First-principles data

[HSE06] Mo3Pd2N (P4132), (001) surface, 5.1 Å film: density of states within about 0.2 eV of the Fermi energy = 0.604 states/eV per atom
[GAM] Ba1 Ga3 Ni1 (I4mm, #107), (100) facet, 11.0 Å thin film: density of states within about 0.2 eV of the Fermi energy = 0.740 states/eV per atom
[vdW-DF2] rhenium ditelluride (Pa-3, #205), (001) facet, 9.8 Å thin film: density of states within about 0.2 eV of the Fermi energy = 0.512 states/eV per atom
[HSE06] Au1 Ni2 Sn4 (R-3m, #166), (10-11) facet, 10.9 Å thin film: density of states within about 0.2 eV of the Fermi energy = 0.284 states/eV per atom